With r²SCAN, we obtain for an O atom (bonded to 4 In; 3.86 Å from the defect) at interstitial H (charge -1; as a hydroxyl; nearest metals Ga at 2.3 Å, In at 2.4 Å, In at 2.5 Å, In at 2.7 Å and In at 2.8 Å) in amorphous ternary oxide containing indium and gallium in a mole ratio of 2 to 1 (remark: not checked against measurements; a learned potential made the glass; it may ionize in a larger cell; metals trap two of the electrons, and in HSE06 such forms are almost never as stable as charge +1; without the cell's charged background, about 0.2 eV higher per unit of positive charge; with the core hole its sign may differ) an initial-state oxygen 1s core-electron binding energy minus its mean value in the film without defects of 0.10 eV and an O 1s BE shift (initial state only, same atom, defective minus pristine) of -0.03 eV. Calculations on the vacancy–silicon complex (V_Hf–Si_Hf) in polar orthorhombic HfO2 [Pca21] (charge -4, C1 symmetry, local vibrational mode: the highest of 3, mainly a stretch of O-Si) with PBEsol at r2SCAN's lattice (remark: its lab check passed, but had no case like this) yield a harmonic frequency of 1025 cm-1. With rev-vdW-DF2, we obtain for Co(CO)4 adsorbed on the Co-precovered (17.6 nm⁻²), Al/Co-terminated (110) surface of CoAl (slab cell with a surface area of 0.91 nm²) (remark: an adsorbed state may be short-lived; it may split as it lands) a net QTAIM charge on the adsorbate of -1.53 e, an adsorption-induced work function change of 0.55 eV and a highest harmonic vibrational frequency of the adsorbate of 2038 cm-1. With HSE06, we obtain for a Si atom (bonded to 3 O at 1.54 to 1.55 Å; 0.0 Å from the defect's centre; 5.7 Å into the amorphous SiO2 from the interface) at a Si dangling bond (backed by three O) (charge +1; 5.7 Å into the amorphous SiO2 from the interface) in a stack of nitrided SiO2 on Si0.75Ge0.25(110) coherently strained to Si (remark: one small model of the interface) a ground-state IAO charge of Si of 1.92 e.